pristine TiN(100), surface N atom (bonded to 5 Ti, and to Hf of the adsorbate; 0.1 Å above the adsorbate-free surface's top heavy atom) beside intact adsorbed Hf(NMe2)4, coverage 0.86 × 10¹⁴ cm⁻² / r2SCAN+rVV10 / shortest N-Ti bond distance 2.16 Å / longest N–Ti bond length 2.21 Å / interatomic distance of the N-Hf bond (substrate to adsorbate) 2.29 Å